transition-state theory on HSE06-D3(BJ)//r²SCAN+rVV10 with a CCSD(T) cluster correction gives the reaction O-SiH2(NMe2)* + NH3 → O-SiH2(NH2)* + HNMe2 (co-reactant's ligand exchange; following O-H* + SiH2(NMe2)2 → O-SiH2(NMe2)* + HNMe2; the grafted Si is bonded to one O of the surface) on α-cristobalite SiO2(101) with 4.9 single silanols per nm² (1.63 nm² cell) (remark: r2SCAN+rVV10 missed its lab check on barriers; a higher saddle may lie on the way) a log10 of the rate constant of crossing the barrier in s⁻¹ (from the adsorbed state, 300 °C) of 3.1 and a log10 of the rate constant of crossing the barrier in s⁻¹ (from the adsorbed state, 400 °C) of 4.2.